Calculations on substitutional O on the N site (ON) (next to 6 Zr) in NbZr$_{2}$N$_{3}$ (P$\bar{3}$m1, No. 164) (1 out of 12) with DFT-PBEsol yield a substitutional energy of -1.4 eV.